First-principles data

## BaCdTe$_2$ [Pnma]
HSE06 results
calculated lowest direct bandgap: 1.96 eV

## HfAs$_2$S$_2$ [P$\bar{3}$m1]
HSE06 results
calculated lowest direct bandgap: 1.37 eV